Computed values

Q: What does vdW-DF-C09 give for Al3 Ba4 H4 In1 Sn4 (space group P3m1, #156) (remark: doubtful: it includes the strain energy of another functional's geometry)?
A: The mixing energy relative to BaInSnH and BaAlSnH in the P3m1 structure is 1.245 meV per atom.

Task: estimate the HSE result for Ba4AlIn3Sn4H4 (space group P3m1).
Answer: mixing energy relative to BaInSnH and BaAlSnH in the P3m1 structure 0.809 meV per atom